compound  method  remark  activation energy for adatom hopping along the easiest direction [eV]
a single Cu adatom on two layers of pseudomorphic Re on Ru(0001)  RPBE  not checked against measurements; the added element's arrangement is assumed  0.131